Crystal & Symmetry & System & Functional & Remark & Result \\
\hline
orthorhombic Al5As3Sb2 & No. 44 & - & DFT-r2SCAN & - & hole mass (harmonic mean over directions) 0.313 m_e \\
tetragonal PdNiSn4 & No. 123 & - & DFT-HSE06 & without LO-TO splitting & highest zone-center phonon frequency 175 cm⁻¹ \\
YPd3Al2 & P6/mmm & - & PET-OMat-S (machine-learned potential) & - & bulk modulus 117 GPa \\
AlBNSb & Pmm2 & - & DFT-PBEsol & - & volume 14 Å³ per atom \\
orthorhombic MgSiPSb & No. 24 & - & DD-r²SCANH & - & calculated band gap 1.5 eV \\
cubic CuAgZnIn & No. 216 & - & DFT-HSE06 & - & bulk modulus 87 GPa \\
monoclinic Eu4PtPd & No. 12 & - & HISS & - & calculated band gap 0.0 eV \\
rhombohedral Na5NCl2 & No. 166 & - & PET-MAD-S 1.6 (machine-learned potential) & - & lowest optical phonon at the zone centre (negative if imaginary) 77.02 cm⁻¹ \\
L12 CrPt3 & - & +1.5% biaxial strain in the (110) plane & DFT-PBEsol & without LO-TO splitting & highest zone-center phonon frequency 205 cm⁻¹ \\
monoclinic MgHg3RhNi & No. 12 & at 8 GPa & DFT-PBEsol & without LO-TO splitting & highest zone-center phonon frequency 357 cm⁻¹ \\
trigonal AlSnTe3 & No. 162 & -2% biaxial strain in the (0001) plane & r²SCAN+rVV10 & - & lattice constant a 6.992 Å; lattice constant c 7.399 Å; density 5.603 g/cm³; mean distance to the nearest neighbour 2.752 Å; shortest distance from Te to its first shell of neighbours 2.737 Å; longest distance from Te to its first shell of neighbours 2.823 Å \\
orthorhombic ScNiC2 & No. 38 & - & PET-OMAD-S (machine-learned potential) & - & bulk modulus 171 GPa \\
Pd2RhIn3 & P-3m1 & - & DFT-HSE06 & - & calculated band gap 0.0 eV \\
In4Se3S & R3m & -1% biaxial strain in the (0001) plane & r²SCAN+D3(BJ) & - & strain normal to the (0001) plane 0.737 % \\
LiScCuAl & F-43m & - & mBEEF & - & density of states within about 0.2 eV of the Fermi level 0.139 states/eV per atom \\
monoclinic CuCdAlTe3 & No. 8 & - & PET-MAD-S 1.6 (machine-learned potential) & - & formation energy -0.5 eV per atom \\